{"compound": "diffusion of the Ti vacancy along the (101) twin boundary in C54 TiSi2", "system": "with a the shortest axis and c the longest", "method": "DFT-PBEsol", "remark": "not checked against measurements", "segregation energy from the same defect in bulk TiSi2 (negative if bound) [eV]": -0.58}